PET-OMat-S (machine-learned potential) run on Al3BN2P2 in Cm finished: B_0 = 132 GPa
DFT (PBEsol) run on zinc germanium nitride in R-3m finished: B_0 = 215 GPa
rVV10 run on Tl4ICl3 in Cm finished: B_0 = 20 GPa
PET-OMAD-S (machine-learned potential) run on BiAlCdS in R3m finished: B_0 = 46 GPa
DFT (PBEsol) run on Ba2PbV6O18 in C222 finished: B_0 = 57 GPa
PET-MAD-S 1.6+D3(BJ) (machine-learned potential) run on Cd3Hg2Zn3S8 in P3m1 finished: B_0 = 65 GPa
DFT (PBEsol) run on HfBaP2O8 in P-3m1 finished: B_0 = 71 GPa
DFT (PBEsol) run on NbTaSc2O8 in P2 finished: B_0 = 179 GPa
DFT (LDA) run on Mg2Sc6N in Fm-3m finished: B_0 = 70 GPa
DFT (PBEsol) run on AlGa2InSb4 in R3m finished: B_0 = 49 GPa
MACE-MPA-0 (machine-learned potential) run on HfNb3Si2C6 in P3m1 finished: B_0 = 137 GPa
MACE-MPA-0 (machine-learned potential) run on Ga2AlN2As in P3m1 finished: B_0 = 108 GPa